Calculated properties

Ga$_{8}$In$_{3}$ (space group Immm, #71)
functional: r2SCAN meta-GGA
mean atoms-in-molecules (AIM) basin volume for In: 25.5 Å³
mean atoms-in-molecules (AIM) basin volume for Ga: 19.8 Å³

FeLa$_{2}$PdSi$_{4}$ (space group Amm2, #38)
functional: r2SCAN meta-GGA
mean atoms-in-molecules (AIM) basin volume for La: 21.4 Å³
mean atoms-in-molecules (AIM) basin volume for Fe: 14.1 Å³
mean atoms-in-molecules (AIM) basin volume for Pd: 19.4 Å³
mean atoms-in-molecules (AIM) basin volume for Si: 19.2 Å³

Fe$_{13}$Ge$_{3}$ (space group Pm$\bar{3}$m, #221)
functional: r2SCAN meta-GGA
mean atoms-in-molecules (AIM) basin volume for Fe: 11.4 Å³
mean atoms-in-molecules (AIM) basin volume for Ge: 14.8 Å³

Ba$_{2}$Co$_{2}$F$_{11}$Y (space group P3$_{2}$, #145)
functional: r²SCAN+U
mean atoms-in-molecules (AIM) basin volume for Ba: 23.5 Å³
mean atoms-in-molecules (AIM) basin volume for Y: 12.2 Å³
mean atoms-in-molecules (AIM) basin volume for Co: 9.7 Å³
mean atoms-in-molecules (AIM) basin volume for F: 14.0 Å³